DFT results

Crystal, System, Theory, Remark, Result
bare Mo(110) slab, "surface Mo atom (bonded to 10 Mo, and to C and Mo of the adsorbate; 0.1 Å above the adsorbate-free surface's top heavy atom) beside intact adsorbed Mo(C6H6)2, areal coverage of 0.89 per square nanometer", RPBE ΔSCF on r2SCAN+rVV10 geometries, "its lab check passed, but had no case like this; partly dissociated, with a bond stretched by over 18%; at best metastable, as a reacted form is lower", Mo 3d5/2 core-electron binding energy (CEBE) from EF on a scale anchored to one measured line 227.85 eV; ΔBE(Mo 3d5/2) vs. the substrate peak -0.05 eV
"hydroxylated α-cristobalite SiO2(101) (single silanols, 4.9 OH/nm²)", "Mo atom (in Cl4Mo; bonded to 4 Cl, and to O of the surface) of the adsorbed product of the step O-H* + MoCl5 → O-MoCl4* + HCl, areal coverage of 0.61 per square nanometer", PBEsol ΔSCF on r2SCAN+rVV10 geometries, "its lab check passed, but had no case like this; its calibration, in a metal, may not carry over; the product may have lower forms; less sure, as electrons probably drifted into a level that the hole pulls down; about the mean of a spin-split line; functionals disagree widely; less sure for a transition metal in a compound", "EB(Mo 3d5/2) (adsorbate-free surface E_vac = 0, calibrated to one experimental line) 237.99 eV"